compound; symmetry; system; functional; result; experiment
LaAuSn; #216; -; r2SCAN meta-GGA; "density 8.93 g/cm³; energy above competing phases -77 meV/atom; cohesive energy 4.49 eV/atom"; -
TlCoF3; #123; -; r2SCAN+rVV10; "density 7.74 g/cm³; energy above competing phases 23 meV/atom; cohesive energy 4.14 eV/atom"; -
antifluorite magnesium plumbide; -; -; r2SCAN+rVV10; "density 5.39 g/cm³; energy above competing phases -40 meV/atom; cohesive energy 2.40 eV/atom"; density = 5.1 g/cm³ (antifluorite)
NaW2O6; #123; -; r2SCAN meta-GGA; "density 7.17 g/cm³; energy above competing phases 0 meV/atom; cohesive energy 6.12 eV/atom; states at Fermi level 0.16 per eV per atom"; -
Ba2Ag2FeO2Se2; #139; -; r2SCAN meta-GGA; "density 6.69 g/cm³; energy above competing phases 100 meV/atom; cohesive energy 4.36 eV/atom"; -
M-type lutetium tantalate; -; -; r2SCAN meta-GGA; "density 9.77 g/cm³; energy above competing phases -59 meV/atom"; LuTaO4 (phase not stated): density = 9.75 g/cm³
Ba2CaUO6; #14; -; r2SCAN meta-GGA; "density 6.58 g/cm³; energy above competing phases -52 meV/atom; cohesive energy 6.26 eV/atom"; -
thallium indium disulfide-III; -; -; DFT (PBE); "density 6.41 g/cm³; energy above competing phases 17 meV/atom; cohesive energy 3.14 eV/atom"; -
NaLiMgSn; P4/nmm; no spin; r2SCAN meta-GGA; "density 3.36 g/cm³; cohesive energy 2.25 eV/atom"; -
NpCo2Al; #225; -; r2SCAN meta-GGA; "density 10.35 g/cm³; energy above competing phases 84 meV/atom; cohesive energy 4.56 eV/atom; states at Fermi level 0.87 per eV per atom"; -
Ni21Ru2B6; #225; -; DFT (PBEsol); "density 8.97 g/cm³; states at Fermi level 0.98 per eV per atom"; -
Cs3NiO2(O2); #2; -; r2SCAN+U; "density 4.81 g/cm³; energy above competing phases 34 meV/atom"; -
Ba2EuI4Br2; P-1; -; DFT (PBE); "density 3.74 g/cm³; energy above competing phases 48 meV/atom; cohesive energy 3.40 eV/atom"; -
PbZrO4; P2/c; -; r2SCAN meta-GGA; "density 7.64 g/cm³; cohesive energy 5.63 eV/atom"; -
BaPtH6; R-3m; -; r2SCAN meta-GGA; "density 5.88 g/cm³; cohesive energy 3.27 eV/atom"; -
Ta2CN; #194; -; r2SCAN meta-GGA; "density 14.51 g/cm³; energy above competing phases 116 meV/atom; cohesive energy 7.99 eV/atom; states at Fermi level 0.25 per eV per atom"; -
CaZn; #62; -; r2SCAN+rVV10; "density 3.37 g/cm³; energy above competing phases -3 meV/atom; cohesive energy 2.19 eV/atom; states at Fermi level 0.65 per eV per atom"; CaZn (CrB type, Cmcm): density = 3.23 g/cm³ (X-ray density, X-ray diffraction)
NaOsO3; R-3c; -; r2SCAN meta-GGA; "density 7.95 g/cm³; energy above competing phases 6 meV/atom; cohesive energy 4.98 eV/atom"; -
Mn2NbN3; #9; -; r2SCAN meta-GGA; "density 5.27 g/cm³; energy above competing phases 17 meV/atom; cohesive energy 5.37 eV/atom"; -
Zn2GaCr3Se8; R-3m; -; r2SCAN meta-GGA; "density 5.55 g/cm³; energy above competing phases 34 meV/atom; cohesive energy 3.41 eV/atom"; -
Zr3N2S2Cl2; #164; -; r2SCAN+rVV10; "density 4.16 g/cm³; energy above competing phases 6 meV/atom; cohesive energy 6.09 eV/atom"; -
Li2Ni2TiO5; #8; -; r2SCAN+U; "density 4.77 g/cm³; energy above competing phases 60 meV/atom"; -
rhombohedral lanthanum ferrite; -; -; r2SCAN+U; "density 6.63 g/cm³; energy above competing phases 6 meV/atom"; LaFeO3 (perovskite, Pnma): density = 6.631 g/cm³ (from unit-cell volume)
LaH3 (lanthanum trihydride); #225; -; r2SCAN meta-GGA; "density 5.45 g/cm³; energy above competing phases -30 meV/atom; cohesive energy 3.41 eV/atom"; density = 5.36 g/cm³ (face-centred cubic)